DFT results

crystal & system & method & remark & Fermi-level-independent charge state within the band gap of Si [e] \\
\hline
Si dangling bond (backed by two Si and one O) with Sb in place of the Si near the interface of HfO2/SiO2 on Si(001) & 0.5 Å from the bottom SiO2/Si(001) interface (interface 4), on the Si side & HISS & one site in one model; shallow levels aren't counted & 0.00 \\
interstitial O near the interface of SiO2 on Si(110) & 3.2 Å into the amorphous SiO2 from interface 1, bonded to 2 Si at charge 0, bonded to 1 H + 1 Si at charge -2 & TASK & one site in one model; shallow levels aren't counted & 0.00 \\